Simulation summary

Re(0001) surface, no adsorbates or surface termination groups, reaction W(CO)6 → W(CO)5* + CO* (dissociative adsorption), A = 1.05 nm² per surface cell
functional: transition-state theory on r²SCAN+rVV10
remark: this method missed its lab check on barriers; a barrierless path may exist; a higher saddle may lie on the way; a lower path may exist; the saddle may be that of another motion
log10 of the rate constant of crossing the barrier in s⁻¹ (from the adsorbed state, 100 °C): 9.2
log10 of the rate constant of crossing the barrier in s⁻¹ (from the adsorbed state, 200 °C): 9.8
log10 of the rate constant of crossing the barrier in s⁻¹ (from the adsorbed state, 300 °C): 10.2
log10 of the rate constant of crossing the barrier in s⁻¹ (from the adsorbed state, 400 °C): 10.5

MnCl2 surface with (10-14) orientation, reaction Mn(CH3COO)* + Cl* → Mn vacancy + MnCl(CH3COO)(g) at a top Mn atom (originally bonded to 5 Cl), surface area of 1.58 nm² per cell
functional: HSE06-D3(BJ)//r²SCAN+rVV10
remark: not checked against measurements
desorption energy of the etch product: 3.05 eV

a Si vacancy with added 3 H near the interface of pseudomorphic Si0.75Ge0.25 on Si(001), 3.4 Å into the Si0.75Ge0.25 from interface 1
functional: hybrid DFT (HSE06)
remark: one site in one model; this method missed its lab check
isotropic Si-29 hyperfine coupling of the atom with the most spin (charge state 0): -280.0 MHz

B/P co-doped amorphous silica (3 B and 2 P per 14 Si, Si28B6P4O75 supercell), reaction Si-O + CH3OH → Si-OCH3 + H-O of one molecule with one Si-O bond, attack at Si in 4-fold O coordination, leaving O attached to 1 P and 1 Si with a bond angle of 151°, at one 1.63 Å bond selected for a low-energy TS
functional: r²SCAN on r²SCAN+rVV10 geometries
remark: the same calculation in r2SCAN+rVV10 missed its lab check on reaction energies; the glass is a bond-switching model
reaction energy (from the free gas and the empty glass, negative if favourable): -0.21 eV